## gaseous CHClBr, name: bromochloromethyl radical
binary-encounter-Bethe (BEB) theory on G0W0 levels//ωB97X-D3(BJ) results
remark: not checked against measurements
electron energy at the peak of the ionization cross section: 66 eV